DFT results

When Ge3Si11 (R3m) (uniaxial strain ∥ [1-100]: +2.4%, transverse dimensions constant) is calculated with GGA-PBEsol, the lowest zone-center optical phonon frequency (negative if imaginary) is 51.89 cm-1. When NbMo3 (P4/mmm) is calculated with PET-OMAD-S (machine-learned potential), the G_VRH is 81.11 GPa, the Young's modulus E in the Hill approximation is 218.0 GPa, the elastic stiffness coefficient c11 is 334.1 GPa, the elastic stiffness coefficient c12 is 211.0 GPa, the elastic stiffness coefficient c13 is 153.3 GPa and the elastic stiffness coefficient c33 is 391.0 GPa. When Li3MoO3F3 (R3) (under an applied pressure of 4.5 GPa) is calculated with GGA-PBEsol, the atomic volume is 10 Å^3/atom. We ran MACE-MPA-0 (machine-learned potential) on NaAlSnO4 (I-4) and found that its lowest zone-center optical phonon frequency (negative if imaginary) is 122.4 cm-1. We ran HSEsol on Al4PAsSb2 (Pmm2) and found that its calculated smallest direct gap is 1.549 eV. When Au3SnBiSb (Cmcm) is calculated with r²SCAN (remark: doubtful: the cell and its end members may not have kept one structure), the E_mix (ref. Au3SnSb2 and Au3SnBi2, both I4/mmm) is 4.201 meV/atom. We ran GAM on SrPb4Se4S (Immm) and found that its atomic volume is 32 Å^3/atom. When Cd3Te2Se (Cmc21) is calculated with r²SCAN, the orientation-averaged phonon thermal conductivity at 300 K is 4.137 W/(m·K) and the average lattice thermal conductivity of the isotopically pure crystal at 300 K is 4.175 W/(m·K). We ran HSE on TiRuAl2 (F-43m) and found that its formation energy from the elements is -0.7 eV atom⁻¹. When Sc3RuAl3Sn2 (P-62m) is calculated with MACE-MPA-0 (machine-learned potential), the bulk modulus K is 77 GPa. When HfAgZn (P4/nmm) is calculated with r²SCAN, the electronic density of states near the Fermi level (within about 0.2 eV) is 0.468 states/eV per atom, the isotropically averaged Drude plasma energy is 4.598 eV, the intraband plasma energy for polarisation parallel to the basal plane is 4.650 eV, the intraband plasma energy for polarisation parallel to the c axis is 4.493 eV, the directionally averaged resistivity–mean free path product is 13.68 10⁻¹⁶ Ω m² and the product of resistivity and electron mean free path in the ab plane is 13.11 10⁻¹⁶ Ω m². When RbBa2TaO5 (Immm) (biaxial ε_∥ = -0.8%, (010) plane) is calculated with GGA-PBEsol, the E(ε) − E(0) is 1.470 meV/atom and the half-trace of the in-plane stress tensor (compression negative) is -1.703 GPa. We ran HSE on Sc2InN3 (I4/mmm) (at 10 GPa) and found that its calculated smallest direct gap is 1.599 eV. We ran HSE06+D3(BJ) on SbS2 (C2) and found that its calculated band gap is 1.6 eV. When Hf2C (P-31m) (on the lattice of Nb2C) is calculated with PET-OMAD-S (machine-learned potential), the lowest zone-center optical phonon frequency (negative if imaginary) is 107.9 cm-1. We ran GGA-PBEsol on YHfAl6 (P-6m2) and found that its bulk modulus K is 93 GPa.